{"formula": "In1 La4 Te3", "sg": "I4/mmm", "case": "(100)-oriented surface, 12.8 Å film", "xc": "r2SCAN", "DOS within ~0.2 eV of E_F [states/eV per atom]": 0.411}
{"formula": "Au2 Cu13", "sg": "P-1", "case": "(100)-oriented surface, 10.7 Å film", "xc": "r2SCAN", "DOS within ~0.2 eV of E_F [states/eV per atom]": 0.273}
{"formula": "SrAu4ZnIn", "case": "(100) film, about 7 Å thick, with Pt for the outermost Au", "xc": "HSE06", "DOS within ~0.2 eV of E_F [states/eV per atom]": 0.360}
{"formula": "Ga2 Sc1 Zn2", "sg": "I4/mmm", "xc": "HISS", "DOS within ~0.2 eV of E_F [states/eV per atom]": 0.168}
{"formula": "Ag1 La2 Sc1", "sg": "P4mm", "xc": "r2SCAN+SOC", "DOS within ~0.2 eV of E_F [states/eV per atom]": 1.369, "average v_F [10⁵ m/s]": 2.790}
{"formula": "Ag8 Sn3", "sg": "C2/m", "case": "(100)-oriented surface, 9.1 Å film", "xc": "r2SCAN+SOC", "remark": "doubtful", "DOS within ~0.2 eV of E_F [states/eV per atom]": 0.341}
{"formula": "Ag3 Pt1", "sg": "Pm-3m", "xc": "r2SCAN", "DOS within ~0.2 eV of E_F [states/eV per atom]": 0.291, "average v_F [10⁵ m/s]": 9.814}
{"formula": "In", "sg": "P4_132", "case": "(001)-oriented surface, 4.0 Å film", "xc": "PBEsol", "DOS within ~0.2 eV of E_F [states/eV per atom]": 0.530}